Computed values

Sn2CoY6 in P31m, trigonal, neutral Y on the Sn site, 27 atoms per supercell, pure elements as reference
functional: LDA
remark: doubtful: it includes the strain energy of another functional's geometry
ΔEf: 2.05 eV

Al4NiPtIr2(110) slab in P4mm, tetragonal, slab thickness = 6.2 Å
functional: r²SCAN
density of states within about 0.2 eV of the Fermi energy: 0.494 states/eV per atom

TiNbMo6 in Amm2, neutral Mo vacancy (site 1 of 4), 32-atom cell
functional: r²SCAN
density of states within about 0.4 eV of the Fermi energy: 0.735 states/eV per atom

AuCs5Br4 in I4/mmm, tetragonal
functional: PBEsol
elastic stiffness c13: 3.53 GPa
elastic stiffness c33: 28.83 GPa
elastic stiffness c44: 2.88 GPa
isotropic Poisson ratio (VRH): 0.303
longitudinal sound velocity vl (polycrystalline): 2.132 km s⁻¹
speed of sound (shear waves, polycrystal): 1.133 km s⁻¹

TiZrSe2Te2 in P2/m, monoclinic, two-dimensional (2D) nanosheet, N = 3 layers
functional: r²SCAN+SOC
work function φ: 5.14 eV

FeYC in P4_2/mmc, tetragonal, Lu dopant on an Y site, 1/8 substitution
functional: HSE06
remark: doubtful
substitution energy E_sub: 0.05 eV

TiSnTaSe6 in P3m1, In substituting for Sn, 1 in 4
functional: r²SCAN+D3(BJ)
substitution energy E_sub: 0.03 eV

TaIr8 in I4/mmm
functional: MS-PBEl
density of states within about 0.2 eV of the Fermi energy: 0.895 states/eV per atom

CaCu2As2 in P4/nmm
functional: r²SCAN
heat of formation: -0.58 eV atom⁻¹

Sr2SnS3 in C2/c, (001) surface, 4.0 Å film
functional: PBEsol
theoretical minimum direct energy gap: 0.875 eV

Nb2Sr3O7 in I4/mmm, tetragonal, Ta dopant on a Nb site, 1/4 substitution
functional: r²SCAN
density of states within about 0.4 eV of the Fermi energy: 0.233 states/eV per atom

AuLi5O4 in C2/m, monoclinic, S dopant on an O site, 1/16 substitution
functional: optB88-vdW
remark: doubtful: it includes the strain energy of another functional's geometry
substitution energy E_sub: 2.52 eV

Ag2Al2Se3Te in C2, Sb substituting for Te, 1 in 4
functional: PBEsol
total spin moment ms of the cell: 0.999 μB
largest local magnetic moment (spin contribution): 0.202 μB

Ti3Ta2Zr3Si8 in Pm, monoclinic
functional: r²SCAN+SOC
density of states within about 0.4 eV of the Fermi energy: 0.454 states/eV per atom

AgDyTe2 in P-42_1m, tetragonal
functional: PBEsol
average volume per atom: 28.4 Å³/atom

NbSeI3 in C2/c, monoclinic, Cl dopant on a Se site, 1/8 substitution
functional: r²SCAN+D3(BJ)
total spin moment ms of the cell: 1 μB
largest local magnetic moment (spin contribution): 0.410 μB

HoNa3Cl6(001) slab in P2_1/c, monoclinic, slab thickness = 20.1 Å
functional: PBEsol
largest local magnetic moment (spin contribution): 3.834 μB

CsSbCl6 (cesium hexachloroantimonate) in R-3, rhombohedral, neutral Cs vacancy, 32-site supercell
functional: rMS-RPBEl
total spin moment ms of the cell: 1.006 μB
largest local magnetic moment (spin contribution): 0.041 μB

Na2ZrCl6 in R-3, sheet, 1 layer
functional: r²SCAN+D3(BJ)-ATM
remark: doubtful
conduction-band effective mass: 2.67 m0

AlGa2ScO6(001) slab in C2/c, monoclinic, slab thickness = 10.3 Å
functional: BEEF-vdW
remark: doubtful: it includes the strain energy of another functional's geometry
surface energy σ: 1.34 J/m2

CuCo2Zr3(110) slab in P4/mmm, tetragonal, slab thickness = 4.5 Å
functional: PBEsol
density of states within about 0.2 eV of the Fermi energy: 1.019 states/eV per atom

Hf2Ta3Sb4 in Cm
functional: PET-MAD-S 1.6 (machine-learned potential)
G_Hill: 50.70 GPa
VRH Young's modulus: 131.2 GPa
maximum phonon frequency at Γ (simulation cell): 207.8 cm⁻¹
E_mix (ref. Hf5Sb4 and Ta5Sb4, both I4/m): 39.42 meV per atom
isotropic Poisson ratio (VRH): 0.293
longitudinal sound velocity vl (polycrystalline): 3.864 km s⁻¹

ScInAlN3 in C2/c, (010) surface, 9.3 Å film
functional: TM
theoretical band gap: 0.00 eV

CeY3Rh4P4 in C2
functional: HSE06
average volume per atom: 18.3 Å³/atom